{"compound": "wurtzite GaN", "space_group": "P63mc", "system": "B on Ga's site next to In on Ga's site, charge 0, C1 symmetry", "method": "PBEsol at r²SCAN's lattice", "remark": "the defect has a further local mode, which wasn't calculated", "average distance between the defect B atom and 3 neighboring N atoms [Å]": 1.644}